Compound  Space group  Method  Remark  Static dielectric constant
Na₃AgAu₂C₆  C2/m, monoclinic  PBEsol  doubtful  7.4
KRb₅Br₆  Cm, monoclinic  PBEsol  -  5.4
LiAgAl₂S₄  I-4, tetragonal  PBEsol  -  7.6
ZnCd₃Hg₂S₆  P1, triclinic  PBEsol  doubtful  12.4